Computed values

pseudobrookite-type TiAl2O5, In_Al defect, 1 in 12 by HSE06 hybrid DFT => lattice parameter along the a axis 3.599 Å, unit-cell parameter b 9.460 Å, c lattice constant 9.776 Å, mean dopant–neighbour distance over the 6 closest atoms 2.115 Å, change in cell volume per atom 2.972 %
Au2RhSc3 (#123), Au_Rh^{0} defect, 24-atom cell by GGA-PBEsol => DOS within ~0.4 eV of EF 0.743 states/eV per atom